| Compound | Symmetry | Case | Method | Result |
|---|---|---|---|---|
| CaAl₂As₂ | No. 166 | strained +3.6% in shear between [11̄00] and [112̄0] | HSE06 | mean nearest-neighbour (NN) spacing 2.590 angstrom; smallest first-neighbour distance of calcium 2.972 angstrom; d_max from Ca to its first coordination shell 3.040 angstrom |
| NiPS3 | C2/m | +3% uniaxial strain along [100], other dimensions held | r2SCAN+rVV10 | mean nearest-neighbour (NN) spacing 2.120 angstrom; smallest first-neighbour distance of nickel 2.447 angstrom; d_max from Ni to its first coordination shell 2.488 angstrom |
| Ti2InN | P63/mmc | +3% biaxial strain in the (0001) plane, other dimensions held | r²SCAN | mean nearest-neighbour (NN) spacing 2.351 angstrom; smallest first-neighbour distance of titanium 2.120 angstrom; d_max from Ti to its first coordination shell 2.120 angstrom |
| NiMoO₄ | No. 63 | 90° magnetic spiral | PBEsol | mean nearest-neighbour (NN) spacing 1.807 angstrom |